We ran r²SCAN on tetragonal BaCaMg₂Ni (space group P4/mmm) and found that its interband ε2 (0.5 eV) is 32, its interband ε2 (0.75 eV) is 21, its interband ε2 (1 eV) is 17, its interband ε2 (1.25 eV) is 14, its interband ε2 (1.5 eV) is 14 and its interband ε2 (2 eV) is 15.

When FePd2Pt5 (space group I4/mmm) is calculated with r²SCAN, the electrons per atom (filled shells, Fe 3d) is 6.3, the band centre from the Fermi level (filled shells, Fe 3d) is -4.16 eV, the electrons per atom (filled shells, Pd 4d) is 9.3, the band centre from the Fermi level (filled shells, Pd 4d) is -2.70 eV, the electrons per atom (filled shells, Pt 5d) is 9.0 and the band centre from the Fermi level (filled shells, Pt 5d) is -3.50 eV.

We ran r²SCAN on monoclinic TlCaO₂Cl (space group P2₁/m) and found that its electron density of states mass is 0.64 m_e, its effective density of conduction states at 300 K is 1.3e+19 per cm³, its distance to the next conduction band is 1.38 eV, its hole mass is 4.4 m_e, its hole density of states mass is 8.7 m_e and its effective density of valence states at 300 K is 6.4e+20 per cm³.

When monoclinic Rb₂Tl₂PbBr₆ (space group C2/m) is calculated with r²SCAN+rVV10 shifted to the HSE06 gap, the refractive index at long wavelengths is 1.95, the electronic permittivity is 3.81, the refractive index at 589 nm is 2.04, the birefringence at long wavelengths is 0.044, the birefringence at 589 nm is 0.065 and the Abbe number is 15.

When monoclinic CrSb(PO₄)₂ (space group P2₁/m) is calculated with r²SCAN+U, the formation energy is -2.21 eV per atom.

When Mn3Sc3Se8 (space group R-3m) is calculated with r²SCAN, the mean Bader charge (Mn) is 1.19 e, the mean Bader charge (Sc) is 1.82 e and the mean Bader charge (Se) is -1.13 e.

When triclinic KMn(SeO₄)₂ (space group P1̄) is calculated with r²SCAN, the quadrupole coupling size (Mn) is 33.9 MHz, the highest NQR line (Mn) is 10.0 MHz, the field gradient Vzz (Se) is -6.84 ×10²¹ V/m² and the field gradient's asymmetry (Se) is 0.79.

We ran r²SCAN on tetragonal NbNi₄As₂ (space group P4₂/mnm) and found that its unscreened plasma energy of free electrons is 2.53 eV, its least unscreened plasma energy over polarisations is 2.35 eV, its lowest plasmon is 20.01 eV, its sunlight absorbed by an opaque piece is 44 %, its daylight through a 10 nm film is 25 % and its width of hyperbolic range is 0.00 eV.